Simulation summary

According to GFN1-xTB (tight binding), Sn (Pm-3m, no. 221) has an elastic constant C11 of 268.9 GPa, an elastic constant C12 of 0.56 GPa and an elastic constant C44 of -5.10 GPa.
At the GGA-PBE level, FeSi-type RuSi (P213) (remark: doubtful) shows an elastic constant C11 of 294.1 GPa, an elastic constant C12 of 164.8 GPa, a polycrystalline Poisson's ratio ν (Hill average) of 0.292 and a longitudinal wave velocity of the polycrystalline aggregate of 6.506 km/s.